Formula & Symmetry & System & Functional & Specific surface energy [J m⁻²] \\
\hline
CuPt-ordered InGaSb2 & R3m & (11-20) surface, 6.6 Å film & PET-MAD-S 1.6 (machine-learned potential) & 0.50 \\